According to DFT (r2SCAN), V5CrRu4 in P4/mmm, No. 123 has a lattice constant a of 2.957 Å, a unit cell dimension c of 14.95 Å, a crystal density of 9.033 g/cc and an average nearest-neighbor distance of 2.548 Å.